{"formula": "tetragonal Sr2Ca2Mg", "sg": "I4/mmm", "xc": "GGA-PBEsol", "volume [Å3/atom]": 40.7}
{"formula": "orthorhombic Ba4NiSbO8", "sg": "Cmmm", "case": "V_O[0] (next to 1 Sb), 28-atom host supercell", "xc": "GGA-PBEsol", "total spin magnetic moment of the cell [Bohr magnetons]": 1.999, "largest local spin magnetic moment μ_spin [Bohr magnetons]": 0.825}
{"formula": "orthorhombic In2GaSb3", "sg": "Imm2", "xc": "GGA-PBEsol", "Voigt–Reuss–Hill shear modulus [GPa]": 23.19, "Young's modulus (Voigt–Reuss–Hill average) [GPa]": 59.43, "Poisson's ratio ν_H in the Hill approximation": 0.281, "empirical-model Hv [GPa]": 3.501, "longitudinal sound velocity v_l (polycrystalline) [km/s]": 3.672, "transverse wave speed c_T in a polycrystalline solid [km/s]": 2.025}
{"formula": "AlSb", "case": "Pt_Al, 1 in every 27 substituted", "xc": "r2SCAN+rVV10", "remark": "doubtful", "ΔE_sub [eV]": 1.42}